Ca3Al2Ge2 (Immm) by r²SCAN → permittivity at 633 nm (ε1) 14, permittivity at 633 nm (ε2) 16
AuNi4La (F-43m) by r²SCAN → permittivity at 633 nm (ε1) -6.9, permittivity at 633 nm (ε2) 26
Pd3NiSe8 (C2/m) by r²SCAN+rVV10 → permittivity at 633 nm (ε1) -9.4, permittivity at 633 nm (ε2) 29
TlRu2Y3 (P4/mmm) by r²SCAN → permittivity at 633 nm (ε1) -1.6, permittivity at 633 nm (ε2) 14
Ge5SbTe4 (I4/mmm) by r²SCAN+rVV10 → permittivity at 633 nm (ε1) -37, permittivity at 633 nm (ε2) 33
Y2Mg3Pd2 (C2/m) by r²SCAN → permittivity at 633 nm (ε1) -9.8, permittivity at 633 nm (ε2) 14
GaAgCa3 (Cmcm) by r²SCAN → permittivity at 633 nm (ε1) -8.6, permittivity at 633 nm (ε2) 6.5
AlInZn2Zr2 (P-6m2) by r²SCAN → permittivity at 633 nm (ε1) 4.1, permittivity at 633 nm (ε2) 19